First-principles data

At the r2SCAN and r2SCAN+rVV10 level, ZnIn2Te3Se (space group P1) shows a low-frequency dielectric constant of 11.4. At the PBEsol+U level, LiAg3Ru2O6 (space group C2/m) shows a low-frequency dielectric constant of 13.9. At the r2SCAN+U and HSE06 level, Fe3B7O14 (space group Cc) shows a low-frequency dielectric constant of 7.2. According to r2SCAN and HSE06, La3MnInS7 (space group P6_3) has a low-frequency dielectric constant of 18.2.